Calculated properties

| crystal | space group | theory | cell volume per atom [Å^3/atom] |
|---|---|---|---|
| Cu2SnPS4F | P212121 | r2SCAN+rVV10 | 18.7 |
| Fe3TcO8 | C2 | r²SCAN | 10.6 |
| tetragonal AlFeCr | P4/nmm, no. 129 | r²SCAN | 12.9 |
| orthorhombic Os2Si | Cmcm, no. 63 | r²SCAN | 13.4 |
| monoclinic Ti2Mg2Se5 | C2/m, no. 12 | r2SCAN+rVV10 | 20.7 |
| cubic SnRh3 | Pm-3m, no. 221 | r²SCAN | 15.1 |
| triclinic Mo18Ti2ZrSe24 | P-1, no. 2 | r²SCAN | 21.1 |
| tetragonal PtPd2Fe3 | P4/mmm, no. 123 | r²SCAN | 13.8 |
| orthorhombic CuMoCa2 | Pmc21, no. 26 | r²SCAN | 27.4 |
| monoclinic Mn3SrO4 | Cc, no. 9 | r2SCAN+U | 14.1 |
| rhombohedral IrCo6 | R-3, no. 148 | r²SCAN | 11.5 |
| rhombohedral CaBa2Rb6I12 | R-3, no. 148 | r²SCAN | 48.0 |
| monoclinic NbHgSe3 | C2, no. 5 | r2SCAN+rVV10 | 27.3 |
| rhombohedral CuIr7Th4 | R-3m, no. 166 | r²SCAN | 18.6 |
| monoclinic SnMn2SiO6 | Pm, no. 6 | r2SCAN+U+rVV10 | 11.8 |
| orthorhombic OsNa2F7 | Pnna, no. 52 | r²SCAN | 12.3 |